* AlN, Zn_Al-Li_Al pair, charge 0, spin 3/2, about Cs symmetry, nucleus: Al with 4 N at 1.86 to 1.89 Å, 3.82 Å from the atom with the most spin, mean of 2 alike: r2SCAN on HSE06 geometries (remark: the isotropic part lacks core polarization) ²⁷Al isotropic hyperfine coupling constant -8.69 MHz, ²⁷Al anisotropic hyperfine constant b (A∥ = a + 2b) 0.32 MHz